DFT results

BEEF-vdW predicts that intermetallic CaNi3Cu2 (Cmmm) has a DOS within ~0.4 eV of EF of 0.944 states/eV per atom.

HSE06 gives intermetallic Sr2Au4AgZn3 (P-4m2) a DOS within ~0.4 eV of EF of 0.326 states/eV per atom.

AM05 predicts that intermetallic Sc2IrCo (Fm-3m) has a DOS within ~0.4 eV of EF of 0.439 states/eV per atom, an electron spin polarization in an energy window around EF of 9.42 % and a largest local spin magnetic moment μ_spin of 0.470 μB.

rev-vdW-DF2 predicts that S substituting for N (next to 4 Al, 1 Mo and 1 Zr) in ZrAlMoN3 (I4mm) (16.7% S) has a DOS within ~0.4 eV of EF of 0.372 states/eV per atom.

r2SCAN predicts that a neutral interstitial He atom in intermetallic Y8Ru (P-62m) (periodic cell with 27 atoms) has a DOS within ~0.4 eV of EF of 1.161 states/eV per atom.

r2SCAN predicts that a neutral S vacancy in Y4PtSe2S (P2/m) (32-atom cell) has a DOS within ~0.4 eV of EF of 0.596 states/eV per atom.

WC gives Ca4MgNbO6 (calcium magnesium niobium oxide) (C2/m) a DOS within ~0.4 eV of EF of 0.437 states/eV per atom.

r2SCAN predicts that substitutional La on the Nb site in beta-Nb2C (5.56% La doping) has a DOS within ~0.4 eV of EF of 0.537 states/eV per atom.

HSE06 predicts that substitutional Ta on the Nb site in intermetallic Nb3Mo4 (R-3) (8.33% Ta doping) has a DOS within ~0.4 eV of EF of 0.506 states/eV per atom.

HSE06 gives LiIrPb2O6 (lithium iridium lead oxide) (R3) a DOS within ~0.4 eV of EF of 0.297 states/eV per atom.

HSE06 gives substitutional In on the Zn site in intermetallic Zr2Cu2Zn (P4/mbm) (on 1 of 6 sublattice sites) a DOS within ~0.4 eV of EF of 0.619 states/eV per atom.

LDA predicts that a neutral Fe vacancy (13-fold site) in Fe6Ge2P (P-62m) (27-atom cell) has a DOS within ~0.4 eV of EF of 0.742 states/eV per atom, an electron spin polarization in an energy window around EF of -69.26 %, a total spin magnetic moment of the cell of 32.55 μB and a largest local spin magnetic moment μ_spin of 2.499 μB.

TM gives SrMg2Zn2Ge2 (strontium magnesium zinc germanide) (R-3m) a DOS within ~0.4 eV of EF of 0.231 states/eV per atom.

optB88-vdW predicts that Mo5Cr3N8 (molybdenum chromium nitride) (P3m1) has a DOS within ~0.4 eV of EF of 0.575 states/eV per atom.

r2SCAN+SOC predicts that Y18Sn6PTe11 (C2) has a DOS within ~0.4 eV of EF of 0.290 states/eV per atom.

r2SCAN+D3(BJ)+SOC predicts that substitutional Zn on the Ag site in intermetallic Sc4Ag2CuAl (R-3m) (on 1 of 8 sublattice sites) has a DOS within ~0.4 eV of EF of 0.721 states/eV per atom.

PBEsol predicts that AgAuSb2Te2 (Cm) has a DOS within ~0.4 eV of EF of 0.333 states/eV per atom, an arithmetic mean of the Voigt and Reuss shear moduli of 16.88 GPa, an aggregate Young's modulus Y (VRH) of 44.81 GPa, a formation energy referenced to the C2/m phases of AgSbTe and AuSbTe of 5.946 meV per atom, a Poisson's ratio νH in the Hill approximation of 0.328 and a speed of sound (longitudinal, polycrystalline) of 2.793 km s⁻¹.

HSE06 predicts that intermetallic BaLaPd2Ga2 (P-3m1) has a DOS within ~0.4 eV of EF of 0.665 states/eV per atom.

HISS predicts that a neutral vacancy on the Sn sublattice (next to 3 Ge and 1 Sn) in Sn3Ge7Si2 (C2) (periodic cell with 36 atoms) has a DOS within ~0.4 eV of EF of 0.135 states/eV per atom.

rev-vdW-DF2 predicts that a neutral vacancy on the Hf sublattice (site 1 of 3) in Hf3Pt2S3Se7 (P3m1) (periodic cell with 45 atoms) has a DOS within ~0.4 eV of EF of 0.283 states/eV per atom.

PBEsol gives substitutional Cr on the Mn site in MnB (manganese boride) (Cmcm) (on 1 of 12 sublattice sites) a DOS within ~0.4 eV of EF of 0.716 states/eV per atom, an electron spin polarization in an energy window around EF of 27.38 %, a total spin magnetic moment of the cell of 17.63 μB and a largest local spin magnetic moment μ_spin of 1.677 μB.

BEEF-vdW gives substitutional In on the Ag site in intermetallic Mg4La5Ag (P4/mmm) (on 1 of 4 sublattice sites) a DOS within ~0.4 eV of EF of 1.121 states/eV per atom.

LDA predicts that YMn2Ge2 (yttrium manganese germanide) (I4/mmm) has a DOS within ~0.4 eV of EF of 0.881 states/eV per atom, an electron spin polarization in an energy window around EF of -18.05 % and a largest local spin magnetic moment μ_spin of 3.367 μB. Experiment gives it an ordered moment of 2.95 μB (for Mn).

PBEsol predicts that substitutional Mg on the Ca site (next to 12 Au and 2 Ca) in intermetallic Ca2Au3Bi (P6/mmm) (on 1 of 12 sublattice sites) (remark: doubtful) has a DOS within ~0.4 eV of EF of 0.375 states/eV per atom.

r2SCAN+D3(BJ)-ATM predicts that intermetallic TiAu2 (I4/mmm) has a DOS within ~0.4 eV of EF of 0.503 states/eV per atom, an electron spin polarization in an energy window around EF of 42.36 % and a largest local spin magnetic moment μ_spin of 0.481 μB.

optB88-vdW predicts that a neutral Bi-on-Ti antisite in intermetallic Hf3TiBi4 (Pmmn) (periodic cell with 32 atoms) has a DOS within ~0.4 eV of EF of 0.691 states/eV per atom.

r2SCAN gives substitutional Cl on the O site in RuO3 (ruthenium oxide) (P6322) (on 1 of 18 sublattice sites) a DOS within ~0.4 eV of EF of 0.490 states/eV per atom.

PBEsol predicts that Ru substituting for Co (site 1 of 2) in Fe5Co3 (P4/mmm) (1 in 12) has a DOS within ~0.4 eV of EF of 0.731 states/eV per atom, an electron spin polarization in an energy window around EF of -27.24 %, a total spin magnetic moment of the cell of 71.97 μB and a largest local spin magnetic moment μ_spin of 2.738 μB.

HSE12s gives a neutral Sb-on-Te antisite (site 1 of 2) in La8SnSb3Te4 (R-3m) (32-atom cell) a DOS within ~0.4 eV of EF of 0.289 states/eV per atom.

PBEsol predicts that a neutral Co-on-Al antisite in intermetallic FeCo2Al4 (I4/mmm) (periodic cell with 28 atoms) has a DOS within ~0.4 eV of EF of 0.606 states/eV per atom, an electron spin polarization in an energy window around EF of -15.84 %, a total spin magnetic moment of the cell of 2.52 μB and a largest local spin magnetic moment μ_spin of 1.635 μB.

HLE17 gives substitutional Sb on the Ge site in Sc3GeTe2 (C2/c) (on 1 of 6 sublattice sites) a DOS within ~0.4 eV of EF of 0.590 states/eV per atom.

r2SCAN predicts that Ga substituting for Be (next to 10 Be, 1 Ni and 3 Zn) in Be6NiZn (R-3m) (1 in 24) has a DOS within ~0.4 eV of EF of 0.176 states/eV per atom.